First-principles data

| Formula | Space group | Case | Functional | Remark | Conduction band minimum below the vacuum level [eV] | observed |
|---|---|---|---|---|---|---|
| CdHgSSe | R3m | (11-20) surface, 6.5 Å film | PBE+D3 | - | 3.93 | - |
| HfSSe | P3m1 | sheet, 4 layers | rVV10 | - | 5.18 | - |
| ordered Mg0.5Cd0.5Se(110) slab | I-42d | 17.0 Å slab | r2SCAN | - | 3.97 | - |
| Ge3SSeTe(010) slab | Cm | 4.0 Å slab | PBE | - | 3.93 | - |
| alpha-cristobalite GeO2 | P41212 | (001) surface, 7.3 Å film | PBE | - | 6.10 | - |
| SnO2 | P3121 | (0001) surface, 10.4 Å film | PBEsol | - | 5.58 | SnO2 (P42/mnm): electron affinity = 4.8 eV |
| In2SbI | P6_3mc | 2D sheet, 3 layers thick | r2SCAN+D3(BJ) | doubtful | 3.76 | - |
| Bi2S3 | R-3m | 2D sheet, 1 layer thick | rev-vdW-DF2 | - | 5.47 | - |
| SrCaTi2O6 | - | film, in (100) orientation,, ~8 Å thick, outermost O replaced by Se | r2SCAN+D3(BJ)-ATM | - | 5.87 | - |
| InGaSeTe | - | neutral vacant Se site in a sheet, supercell of 36 atoms | HSE06@PBE | doubtful | 4.29 | - |
| GeBiSbTe4 | R3m | 2D sheet, 1 layer thick | r2SCAN+rVV10 | doubtful | 4.79 | - |
| ThTe2I2 | C2/m | 2D sheet, 3 layers thick | r2SCAN+D3(BJ) | - | 4.37 | - |
| tetragonal AgGaS2(110) slab | - | 8.2 Å slab | PBE | - | 4.30 | - |
| Bi2Sb4Se9 | - | 2D sheet | rSCAN | - | 5.03 | - |
| ZnTe(110) slab | - | 13.1 Å slab | PBEsol | - | 3.75 | ZnTe (F-43m): electron affinity = 3.5 eV (approximate value) |
| Li2NbBiO6(11-20) slab | R-3 | 7.9 Å slab | PBEsol | - | 6.19 | - |